DFT results

| crystal | system | method | remark | energy of segregation from the same kind of site in bulk RuAl to the most stable site (negative if bound) [eV] |
|---|---|---|---|---|
| Si occupying Ru sites at a symmetric tilt boundary in CsCl-type RuAl (Σ = 5, boundary plane (310), tilt axis [001]) | solute coverage 1.18 atoms/nm² | DFT (r2SCAN) | not checked against measurements | -1.66 |